Computed values

According to one-shot HSE06 on r2SCAN+rVV10 orbitals and geometries, a t-HfO2 (101) slab in vacuum (P42/nmc, 5 cation layers) (indexed on a 3.6 × 3.6 × 5.2 Å cell, with 2 × (O replaced by NH) on each face per 45 Å² cell) (remark: this method missed its lab check; it may have no barrier to the lower form; sensitive to the arrangement of H; only metastable; the k-mesh can miss a band edge) has an ionisation energy (from the bulk band edge, mean of both faces) of 7.41 eV. According to r2SCAN+rVV10, a freestanding (-111)-oriented monoclinic HfO2 (P21/c) thin film with a thickness of 6 cation layers (bare, doped with 1 Si for Hf per 44 Å² cell, dopants in the second cation layer) (remark: not checked against measurements; the k-mesh can miss a band edge) has an ionisation energy (face near the dopants) of 6.75 eV, an ionisation energy (far face) of 6.85 eV, an electron affinity (face near the dopants) of 2.51 eV, an electron affinity (far face) of 2.60 eV and a computed band gap (counting any surface states) of 4.25 eV. According to HSE06 on r2SCAN+rVV10 geometries, a slab model of the orthorhombic Pca21 ZrO2 (100) surface (free-standing, 4 cation layers) (polar axis c, in-plane lattice relaxed, with areas as cut, bare) (remark: this method missed its lab check; the k-mesh can miss a band edge) has an ionisation energy (from the bulk band edge, face with the higher vacuum level) of 9.08 eV and an ionisation energy (from the bulk band edge, face with the lower vacuum level) of 8.66 eV. At the r2SCAN+rVV10 level, a freestanding anatase-phase (I41/amd) TiO2 nanosheet with (001) faces and 6 cation layers (2×2 cell, with 1 × (3 O replaced by 2 N) on each face per 57 Å² cell) (remark: not checked against measurements; the k-mesh can miss a band edge) shows an ionisation energy (mean of both faces) of 6.67 eV, an electron affinity (mean of both faces) of 4.63 eV and a computed band gap (counting any surface states) of 2.04 eV. According to r2SCAN+rVV10, a freestanding (111)-oriented monoclinic Hf0.5Zr0.5O2 (P21/c) thin film with a thickness of 10 cation layers (Hf and Zr in alternate planes, bare) (remark: the same calculation in HSE06 missed its lab check; the k-mesh can miss a band edge) has an ionisation energy (from the bulk band edge, face with the higher vacuum level) of 7.34 eV and an ionisation energy (from the bulk band edge, face with the lower vacuum level) of 7.29 eV. At the one-shot HSE06 on r2SCAN+rVV10 orbitals and geometries level, an unsupported orthorhombic SnO2(001) film (α-PbO2 type, Pbcn, 6 cation layers) (indexed on a 4.7 × 5.7 × 5.2 Å cell, bare) (remark: not checked against measurements; the k-mesh can miss a band edge) shows an ionisation energy (mean of both faces) of 8.43 eV.